{"compound": "low-density amorphous structure of InGaZnO4 at 4.75 grams per cubic centimetre", "system": "Zn atom (neighbours O at 1.89, 1.96, 1.96 and 2.07 Å; nearest metal Ga at 2.99 Å; 5.54 Å from the defect) at an O vacancy holding one H (charge 0; as H on metal; the missing O was bonded to 2 In and 1 Zn; nearest metals Zn at 1.7 Å, In at 2.3 Å, In at 2.4 Å, Ga at 3.2 Å and Ga at 3.7 Å)", "method": "HSE06 on r2SCAN geometries", "remark": "a learned potential made the glass; this form is never the stable one in HSE06", "s-orbital spin population in the atom's PAW sphere [electrons]": 0.002, "on-site p spin magnetisation within the PAW radius [electrons]": 0.003, "d-orbital spin population in the atom's PAW sphere [electrons]": 0.002}